| Compound | Case | Method | Remark | min. N-Ga bond distance [Å] | Longest N-Ga bond distance [Å] | r(N_surf–C_ads) [Å] |
|---|---|---|---|---|---|---|
| clean GaN(10-10) | surface N atom (bonded to 3 Ga, and to C of the adsorbate; 0.1 Å above the adsorbate-free surface's top heavy atom) beside reacted InMe3 (split into CH3In (on Ga and N), CH3 (on N) and CH3 (on Ga)), coverage 1.01 per nm² | r²SCAN+rVV10 | other products may be lower | 1.96 | 1.98 | 1.48 |